Calculated properties

Q: What does HSE06 on r2SCAN geometries give for an O atom (bonded to 2 Ga and 1 Zn; 3.43 Å from the defect) at an O vacancy (charge +2; the missing O was bonded to 1 In and 2 Zn; nearest metals Zn at 2.2 Å, In at 2.4 Å, Zn at 3.0 Å, Ga at 3.1 Å and Ga at 3.2 Å) in low-density a-InGaZnO4 model with ρ = 5.24 g·cm⁻³ (remark: such values missed their lab check; a learned potential made the glass)?
A: The quadrupole coupling C_Q of ¹⁷O is 6.38 MHz.